DFT results

1. CaSn2Te3 in P-3m1, +2% biaxial strain in the (0001) plane, other dimensions held: PET-OMat-S (machine-learned potential) energy relative to the unstrained structure 6.855 meV per atom, mean biaxial stress (tension positive) 1.576 GPa
2. TiCu3Al8 in C222, at 12 GPa: r2SCAN density of electronic states g(E) within roughly 0.4 eV on either side of the Fermi level 0.344 states/eV per atom